Calculated properties

Compound & Symmetry & Case & Functional & Remark & Result \\
\hline
AlGa2As3 & Imm2, orthorhombic & under uniaxial strain of -1.6% in the [010] direction & GFN1-xTB (tight binding) & - & strain-induced change in total energy 1.539 meV/atom; uniaxial tensile stress (negative in compression) -1.360 GPa \\
Mg2GeSiO6 & Cc & +1.2% biaxial strain in the (010) plane & SevenNet-0 (machine-learned potential) & - & strain-induced change in total energy 1.983 meV/atom; mean in-plane normal stress in the tension-positive convention 2.393 GPa \\
PtHfSe4 & P2/m, monoclinic & ε_biax = +2.4% in the (100) plane & PBE+D3(BJ) & - & strain-induced change in total energy 8.854 meV/atom; mean in-plane normal stress in the tension-positive convention 2.562 GPa \\
ordered Ge0.25Si0.75O2 & Immm, orthorhombic & ε_biax = +0.75% in the (001) plane & DFT-PBE & - & strain-induced change in total energy 2.193 meV/atom; mean in-plane normal stress in the tension-positive convention 5.333 GPa \\
Cs4SnPI3 & P-6m2 & +1.5% uniaxial strain along [0001] & SevenNet-l3i5+D3(BJ) (machine-learned potential) & - & strain-induced change in total energy 0.999 meV/atom; uniaxial tensile stress (negative in compression) 0.388 GPa \\
NiCo3Si8 & R-3m, rhombohedral & under uniaxial strain of -3% in the [1-100] direction & GFN1-xTB (tight binding) & - & strain-induced change in total energy 4.878 meV/atom; uniaxial tensile stress (negative in compression) -3.737 GPa \\
Cs2LiLaCl6 & P4/mmm & -3% biaxial strain in the (001) plane, other dimensions held & DFT-PBE & - & strain-induced change in total energy 10.94 meV/atom; mean in-plane normal stress in the tension-positive convention -1.572 GPa \\
Ga3InCd2O8 & R-3m, rhombohedral & ε_biax = +1.2% in the (0001) plane & MACE-MPA-0 (machine-learned potential) & - & strain-induced change in total energy 2.728 meV/atom; mean in-plane normal stress in the tension-positive convention 2.875 GPa \\
SiO2 (silicon dioxide) & C2/c, monoclinic & under uniaxial strain of +0.8% in the [001] direction & BKS (force field) & doubtful: it relaxed to a cell whose proportions differ from the given one's by over 8% & strain-induced change in total energy 0.214 meV/atom; uniaxial tensile stress (negative in compression) 0.616 GPa \\
MoW2O9 & Cmmm, orthorhombic & -4.5% equibiaxial strain in (010), other strain components zero & PET-OMat-S (machine-learned potential) & - & strain-induced change in total energy 100.7 meV/atom; mean in-plane normal stress in the tension-positive convention -25.52 GPa \\
BiSbTe2 & P3m1, trigonal & -3.6% equibiaxial strain in (0001), other strain components zero & PBE+D3(BJ) & - & strain-induced change in total energy 29.50 meV/atom; mean in-plane normal stress in the tension-positive convention -4.392 GPa \\
SiC & P3m1 & +2.25% shear strain between [0001] and [1-100] & DFT-PBEsol & - & strain-induced change in total energy 2.613 meV/atom; shearing stress (τ) 3.605 GPa \\
ordered Ta0.5Nb0.5P & Imm2, orthorhombic & strained +1.5% in shear between [010] and [100] & DFT-PBE & - & strain-induced change in total energy 2.127 meV/atom; shearing stress (τ) 2.852 GPa \\
GaInCu2Se4 & I-4, tetragonal & ε_biax = +2% in the (001) plane & PET-MAD-S 1.6 (machine-learned potential) & - & strain-induced change in total energy 3.506 meV/atom; mean in-plane normal stress in the tension-positive convention 1.195 GPa \\
SnZrBa2O6 & P4/mmm, tetragonal & under uniaxial strain of -1% in the [001] direction & PET-OMat-S (machine-learned potential) & - & strain-induced change in total energy 1.143 meV/atom; uniaxial tensile stress (negative in compression) -2.459 GPa \\
Pb4C3Ge & P-4m2, tetragonal & ε_biax = +2% in the (001) plane & DFT-PBEsol & doubtful & strain-induced change in total energy 4.954 meV/atom \\